Crystal; Space group; System; Method; Remark; Isotropic ¹⁷O hyperfine coupling a [MHz]; Axial ¹⁷O hyperfine coupling b (A∥ = a + 2b) [MHz]; Quadrupole coupling eQVzz/h of ¹⁷O [MHz]; Net spin on the atom (in its Voronoi cell) [electrons]
monoclinic hafnium(IV) oxide; P21/c; In-Ti pair (In_{Hf}–Ti_{Hf}), charge 0, spin 1/2, about C1 symmetry, nucleus: O with 3 Hf at 2.04 to 2.15 Å, 2.67 Å from the atom with the most spin; DD-PBE0 on HSE06 geometries; a lower, rearranged state exists; -9.35; -9.09; 0.89; 0.052